{"formula": "ferroelectric orthorhombic hafnium(IV) oxide", "case": "substitutional C on the O site next to substitutional C on the O site (C_O–C_O), charge +2, at a 4-fold site of O, C1 symmetry, local vibrational mode: the only one, mainly a stretch of C-C", "xc": "DFT-r2SCAN", "remark": "its lab check passed, but had no case like this", "isotope shift of the harmonic wavenumber (¹³C in place of ¹²C at both of the defect's C) [cm-1]": -73.1}
{"formula": "cuprite red copper oxide", "case": "H at an interstitial site next to a Cu monovacancy (H_i–V_Cu), charge 0, C3v symmetry, local vibrational mode: the 4th highest of 5, mostly of atoms other than the defect's H, 2-fold degenerate, in a phonon gap", "xc": "DFT-r2SCAN", "remark": "its lab check passed, but had no case like this; may depend on the cell's size and k-points", "isotope shift of the harmonic wavenumber (D in place of the defect's H) [cm-1]": -7.5, "harmonic H/D wavenumber ratio (D in place of the defect's H)": 1.016}
{"formula": "2H-MoS2", "sg": "P63/mmc", "case": "C on S's site, 2H polytype, at the measured lattice, charge -1, C3v symmetry, local vibrational mode: the 2nd highest of 2, mainly a stretch of Mo-C, degenerate", "xc": "DFT-r2SCAN", "isotope shift of the harmonic wavenumber (¹³C in place of ¹²C at the defect's C) [cm-1]": -21.2}
{"formula": "cubic Y2O3", "sg": "Ia-3", "case": "Al on Y's site next to interstitial O, charge 0, C1 symmetry, local vibrational mode: the highest of 2, mainly a stretch of O-O", "xc": "DFT-r2SCAN", "remark": "its lab check passed, but had no case like this", "isotope shift of the harmonic wavenumber (¹⁸O in place of ¹⁶O at the defect's O) [cm-1]": -21.7, "isotope shift of the harmonic wavenumber (¹⁸O in place of ¹⁶O at an O 1.49 Å from the defect's O) [cm-1]": -26.4}
{"formula": "zinc-blende InP", "sg": "F-43m", "case": "Mg on In's site next to P on In's site, charge -1, C1 symmetry, local vibrational mode: the 14th highest of 14 found about its light atoms, in a phonon gap", "xc": "DFT-r2SCAN", "remark": "its lab check passed, but had no case like this; further local modes may be missing", "isotope shift of the harmonic wavenumber (²⁶Mg in place of ²⁴Mg at the defect's Mg) [cm-1]": -2.2}
{"formula": "aluminium arsenide", "case": "As monovacancy next to substitutional C on the As site (V_As–C_As), charge 0, Cs symmetry, local vibrational mode: the 10th highest of 11 found about its light atoms, mostly of atoms other than the defect's C, in a phonon gap", "xc": "DFT-r2SCAN", "remark": "its lab check passed, but had no case like this; the defect has a further local mode, which wasn't calculated", "isotope shift of the harmonic wavenumber (¹³C in place of ¹²C at the defect's C) [cm-1]": -1.1}
{"formula": "α-quartz germanium(IV) oxide", "case": "substitutional Y on the Ge site next to substitutional Si on the Ge site (Y_Ge–Si_Ge), charge -1, C1 symmetry, local vibrational mode: the 5th highest of 7, in a phonon gap", "xc": "DFT-r2SCAN", "remark": "its lab check passed, but had no case like this; the structure may be metastable in r2SCAN", "isotope shift of the harmonic wavenumber (³⁰Si in place of ²⁸Si at the defect's Si) [cm-1]": -2.1}